At the DFT-r2SCAN level, SiTa (I4̄m2, No. 119) shows a density of states within about 0.2 eV of the Fermi level of 0.459 states/eV per atom and a mean Fermi velocity of 7.131 10⁵ m/s.
At the MACE-MPA-0 (machine-learned potential) level, Ba₂LaSbO₆ (R3̄, No. 148) shows a shear modulus (Hill average) of 43.12 GPa, a Young's modulus (Hill average) of 115.1 GPa, an elastic constant C11 of 178.3 GPa, an elastic constant C12 of 97.11 GPa, an elastic constant C13 of 81.32 GPa and an elastic constant C33 of 168.2 GPa.